O interstitial in amorphous In-Ga-Zn-O (In:Ga:Zn = 2:1:1) was studied in HSE06 (relaxed in HSE06) (remark: a learned potential made the glass; not checked against measurements, and a related check on crystals missed), where its standard deviation over sites of the transition level above valence band (0/-1) equals 0.27 eV.